Simulation summary

Q: What does r2SCAN give for the sodium calcium phosphide NaCaP (Pnma, no. 62)?
A: The volume is 22.7 Å³ per atom.